Computed values

LAK on r2SCAN geometries predicts that an O atom (bonded to 4 Zn; 2.92 Å from the defect) at an O vacancy holding one H (charge +1; as H on metal; the missing O was bonded to 1 Ga and 3 Zn; nearest metals Zn at 1.8 Å, Zn at 1.9 Å, Zn at 2.8 Å, Ga at 3.0 Å and Zn at 3.2 Å) in a-Ga-Zn-O (cation ratio Ga:Zn = 1:2) (remark: such values missed their lab check; a learned potential made the glass; includes a lasting rearrangement of the glass) has a ¹⁷O quadrupole coupling C_Q (eQV_zz/h) of 1.72 MHz. HSE06 on r2SCAN geometries gives an O atom (bonded to 2 In and 2 Zn; 3.74 Å from the defect) at an O vacancy holding one H (charge -1; as H on metal; the missing O was bonded to 3 In; nearest metals In at 1.7 Å, In at 2.3 Å, In at 2.5 Å, In at 3.0 Å and In at 3.0 Å) in a-In-Zn-O (cation ratio In:Zn = 2:1) (remark: such values missed their lab check; a learned potential made the glass; the structure isn't a minimum in HSE06; it may ionize in a larger cell; metals trap two of the electrons, and in HSE06 such forms are almost never as stable as charge +1) a ¹⁷O quadrupole coupling C_Q (eQV_zz/h) of 3.79 MHz. LAK on r2SCAN geometries predicts that an O atom (bonded to 4 Zn; 3.30 Å from the defect) at interstitial H (charge -1; as a hydroxyl; nearest metals Zn at 2.6 Å, Zn at 2.6 Å, Zn at 2.6 Å, Ga at 2.7 Å and Zn at 2.7 Å) in amorphous In-Ga-Zn oxide (In:Ga:Zn = 1:3:6) (remark: such values missed their lab check; a learned potential made the glass; metals trap two of the electrons, and in HSE06 such forms are almost never as stable as charge +1; includes a lasting rearrangement of the glass) has a ¹⁷O quadrupole coupling C_Q (eQV_zz/h) of -2.22 MHz. LAK on r2SCAN geometries predicts that an O atom (neighbours Ga at 1.89 Å (which has 4 O), Ga at 1.95 Å (5 O), Ga at 2.13 Å (5 O), In at 2.64 Å (6 O); 1.8 Å from the defect) at an O vacancy (charge +2; the missing O was bonded to 3 Ga; nearest metals Ga at 1.9 Å, Ga at 1.9 Å, Ga at 2.0 Å, Ga at 3.5 Å and Ga at 3.6 Å) in a-In-Ga-O (cation ratio In:Ga = 1:5) (remark: such values missed their lab check; a learned potential made the glass; the sign means little, as η is near 1) has a ¹⁷O quadrupole coupling C_Q (eQV_zz/h) of 3.95 MHz and an asymmetry ηQ of the quadrupole coupling tensor of 0.94. LAK on r2SCAN geometries gives an O atom (bonded to 2 In and 1 Zn; to 2 In, 1 Ga and 1 Zn without the defect; 3.16 Å from the defect) at interstitial H (charge +1; as a hydroxyl; nearest metals Ga at 2.7 Å, Ga at 2.7 Å, In at 2.8 Å, In at 2.8 Å and In at 3.0 Å) in amorphous In-Ga-Zn-O (In:Ga:Zn = 4:1:1) (remark: such values missed their lab check; a learned potential made the glass) a ¹⁷O quadrupole coupling C_Q (eQV_zz/h) of 4.05 MHz. r2SCAN with semicore states predicts that an O atom (bonded to 3 Ga at 1.84 to 1.98 Å) in amorphous In-Ga-Zn-O (In:Ga:Zn = 1:4:1) (defect-free quenched configuration #5) (remark: such values missed their lab check; a learned potential made the glass) has a ¹⁷O quadrupole coupling C_Q (eQV_zz/h) of 5.19 MHz. LAK on r2SCAN geometries gives an O atom (bonded to 1 In and 3 Zn; to 2 In and 2 Zn without the defect; 3.70 Å from the defect) at an O vacancy holding one H (charge -1; as H on metal; the missing O was bonded to 1 In and 3 Zn; nearest metals Zn at 1.9 Å, Zn at 2.1 Å, Zn at 2.1 Å, In at 2.2 Å and Zn at 3.1 Å) in a-In-Zn-O (cation ratio In:Zn = 1:3) (remark: such values missed their lab check; a learned potential made the glass; it may ionize in a larger cell; metals trap two of the electrons, and in HSE06 such forms are almost never as stable as charge +1) a ¹⁷O quadrupole coupling C_Q (eQV_zz/h) of 3.51 MHz. LAK on r2SCAN geometries predicts that an O atom (bonded to 4 In at 2.08 to 2.44 Å) in a-In-Zn-O (cation ratio In:Zn = 1:1) (defect-free quenched configuration #7) (remark: such values missed their lab check; a learned potential made the glass) has a ¹⁷O quadrupole coupling C_Q (eQV_zz/h) of -1.98 MHz.